Calculated properties

Within LDA (VWN), CoNb₂ (space group P-3m1, No. 164) is found to have an electronic density of states near the Fermi level (within about 0.2 eV) of 1.032 states/eV per atom, a spin polarisation near the Fermi level of 20.73 % and a max. atomic spin moment m_s of 0.913 μ_B.
Ti5WMn4 (space group P4/mmm) (at 8 GPa) was studied in TASK, where its electronic density of states near the Fermi level (within about 0.2 eV) equals 0.996 states/eV per atom.
CrTiV₂ (space group Fm-3m, No. 225) was studied in DFT (LDA), where its electronic density of states near the Fermi level (within about 0.2 eV) equals 1.721 states/eV per atom and its avg. Fermi velocity v_F equals 3.461 10⁵ m/s.
Within DFT-r2SCAN, Co₃Cr₂Ir₃ (space group Fmmm, No. 69) (remark: doubtful) is found to have an electronic density of states near the Fermi level (within about 0.2 eV) of 0.752 states/eV per atom, a spin polarisation near the Fermi level of -48.37 % and a max. atomic spin moment m_s of 2.691 μ_B.